{"formula": "β-Ga2O3 (C2/m) with Ta on 4.17% of the Ga sites (1.6×10²¹ cm⁻³)", "case": "periodic array of neutral dopants, site beside 6 O, at the undoped r2SCAN lattice, site symmetry m, no spin-orbit coupling", "xc": "TASK on r2SCAN geometries", "remark": "not checked against measurements; dopant states pin the Fermi level, so the carrier count is an estimate", "average energy of the lowest majority-spin Ta d-like level in the conduction band referenced to the VBM [eV]": 5.38, "Ed,min − EV for the lowest majority-spin Ta d level in the conduction band [eV]": 5.24, "top of the lowest majority-spin Ta d level in the conduction band above the valence band edge [eV]": 5.59, "electron occupancy of the lowest spin-up (majority) Ta d level in the conduction band [%]": 13, "Ta contribution to the lowest Ta d level in the conduction band, majority-spin channel [%]": 73}